First-principles data

| Formula | Symmetry | Case | Functional | Result |
|---|---|---|---|---|
| c-BN | - | (110) plane strained biaxially by +1% | PET-OMat-S (machine-learned potential) | E(ε) − E(0) 3.511 meV per atom; mean in-plane normal stress in the tension-positive convention 9.326 GPa |
| TaMo$_3$ | Cmmm | - | r²SCAN | computed band gap E$_g$ 0.00 eV |